- β-Si₃N₄(0001) surface with 6.0 NH₂/nm² and 6.0 NH/nm², reaction N-H* + SiMe3(NHSiMe3) → N-SiMe3* + SiMe3(NH2) (first ligand exchange), periodic surface cell, 1.50 nm²: transition-state theory on HSE06-D3(BJ)//r2SCAN+rVV10 (remark: r2SCAN+rVV10 missed its lab check on barriers) log10 of the rate constant in s⁻¹ from the adsorbed state at 100 °C -17.0, log10 of the rate constant in s⁻¹ from the adsorbed state at 200 °C -11.0, log10 of the rate constant in s⁻¹ from the adsorbed state at 300 °C -7.1, log10 of the rate constant in s⁻¹ from the adsorbed state at 400 °C -4.4